Calculated properties

Within MACE-MPA-0 (machine-learned potential), Nb1 Pt2 Sc1 (Amm2, no. 38) is found to have a softest optical mode frequency at q = 0 (negative if unstable) of 71.18 1/cm.